Simulation summary

## Rh5Zn in P4/mmm
SOGGA results
V/N: 13.3 A^3/atom